According to rev-vdW-DF2, NiZnN2Cl2 in Amm2 (at 4 GPa) has a longest Cl–X distance (X = first-shell neighbor) of 2.291 Å and a volumetric strain of -6.943 %.
According to PBE+D3(BJ), AgSbCl4 in C2/m (+3% biaxial strain in the (100) plane) has a longest Cl–X distance (X = first-shell neighbor) of 2.985 Å and a lattice strain perpendicular to the (100) planes of -3.132 %.
At the PBE+D3(BJ) level, GeSiAs$_{2}$Cl$_{2}$ in C2, monoclinic (+1.5% biaxial strain in the (001) plane) shows a longest Cl–X distance (X = first-shell neighbor) of 2.093 Å and a lattice strain perpendicular to the (001) planes of -1.572 %.
According to PBE+D3(BJ), TaMoAs$_{2}$Cl$_{2}$ in Cm, monoclinic (-1.2% uniaxial strain along [001]) has a longest Cl–X distance (X = first-shell neighbor) of 2.495 Å and an average transverse strain of 0.223 %.
At the r2SCAN+D3(BJ) level, demicheleite-(Cl) (BiSCl) (+1% biaxial strain in the (001) plane) shows a longest Cl–X distance (X = first-shell neighbor) of 2.904 Å and a lattice strain perpendicular to the (001) planes of -1.520 %.
At the GGA-PBEsol level, CrCl$_{2}$ in Pnn2, orthorhombic (-1.6% biaxial strain in the (001) plane) shows a longest Cl–X distance (X = first-shell neighbor) of 2.364 Å and a lattice strain perpendicular to the (001) planes of 0.674 %.
At the PBE+D3(BJ) level, Bi$_{4}$O$_{4}$Cl$_{3}$Br in Amm2, orthorhombic (-1.5% biaxial strain in the (001) plane) shows a longest Cl–X distance (X = first-shell neighbor) of 3.979 Å and a lattice strain perpendicular to the (001) planes of 2.355 %.
According to r2SCAN+D3(BJ), H$_{3}$TeCCl$_{3}$ in P2$_{1}$/c, monoclinic (-1% uniaxial strain along [010]) has a longest Cl–X distance (X = first-shell neighbor) of 2.995 Å and an average transverse strain of 0.344 %.
At the GGA-PBEsol level, Cs$_{2}$Cu$_{2}$Cl$_{3}$Br$_{3}$ in Cm, monoclinic (+1.6% uniaxial strain along [010]) shows a longest Cl–X distance (X = first-shell neighbor) of 2.514 Å.
According to GGA-PBE, Cs2AuInCl6 in Pmn21 has a longest Cl–X distance (X = first-shell neighbor) of 2.746 Å.
According to GGA-PBEsol, Cs$_{2}$CdSnBr$_{5}$Cl in Amm2, orthorhombic (at 2 GPa) has a longest Cl–X distance (X = first-shell neighbor) of 2.673 Å and a volumetric strain of -6.248 %.
At the GGA-PBEsol level, FeAsCl in Pmn21 (at 7.5 GPa) shows a longest Cl–X distance (X = first-shell neighbor) of 2.343 Å and a volumetric strain of -6.451 %.